Computed values

Formula & System & Functional & Remark & Ga 2p binding energy relative to the average for gallium in the defect-free film [eV] \\
\hline
a-InGaZnO$_{4}$ (cooling rate 270 K/ps) & Ga atom (with a share of the trapped electrons; neighbours O at 1.85, 1.92 and 1.95 Å; nearest metal In at 2.62 Å; 2.16 Å from the defect) at an O vacancy holding one H (charge -1; as H on metal; the missing O was bonded to 1 In, 1 Ga and 2 Zn; nearest metals Zn at 1.8 Å, In at 2.0 Å, Ga at 2.2 Å, Zn at 2.3 Å and In at 3.4 Å) & r2SCAN ΔSCF & not checked against measurements; a learned potential made the glass; it may ionize in a larger cell; metals trap two of the electrons, and in HSE06 such forms are almost never as stable as charge +1; includes a lasting rearrangement of the glass; without the cell's charged background, about 0.2 eV higher per unit of positive charge & -0.64 \\